Calculated properties

Task: estimate the r2SCAN+rVV10 result for the reaction Si-CH3 + H2O → Si-OH + CH4 of one molecule with one Si-CH3 bond in non-crystalline SiCN hydrogenated to 39 at.% H (cell formula Si36N22C28H54) (once the molecule has reacted with one 1.87 Å bond taken as typical, where the attacked silicon was bonded to 2 N and 2 C and the departing carbon to 3 H and 1 Si, making angles of 110°, 111° and 113° with the bond) (remark: the glass is a bond-switching model).
Answer: distance between the attacked Si and the O of the molecule 1.66 Å

Task: estimate the r2SCAN+rVV10 result for the reaction Si-H + H2O → Si-OH + H2 of one molecule with one Si-H bond in Si52N56H16 model of Si-rich a-SiN:H with 13% hydrogen content (at one 1.49 Å bond picked as typical, with the attacked Si bonded to 1 H, 1 N and 2 Si, and the leaving H to 1 Si, in the product) (remark: the glass is a bond-switching model).
Answer: distance between the attacked Si and the O of the molecule 1.66 Å

Q: What does r2SCAN+rVV10 give for the reaction Si-H + H2O → Si-OH + H2 of one molecule with one Si-H bond in amorphous SiC:H dielectric whose H atomic fraction is 42% (represented by Si40C44H60) (at one 1.48 Å bond picked as typical, with the attacked Si bonded to H at 1.48, C at 1.85, C at 1.87 and C at 1.89 Å, and the leaving H to 1 Si, in the product) (remark: the glass is a bond-switching model)?
A: The distance between the attacked Si and the O of the molecule is 1.66 Å.